First-principles data

We ran r2SCAN on Pd3Pb3Bi4 (space group P4/m) and found that its ΔHf is -0.18 eV atom⁻¹.
When CaLa2SnO6 (space group R-3) is calculated with HSE06, the V/N is 14.5 Å3/atom.
When RaMg2As2 (space group P-3m1) is calculated with HSE06, the computed energy gap is 1.70 eV.
We ran PBEsol on a neutral oxygen-site vacancy (VO) in BaZn2(AsO4)2 (space group R-3) (under oxygen-rich conditions) and found that its defect formation energy is 1.99 eV.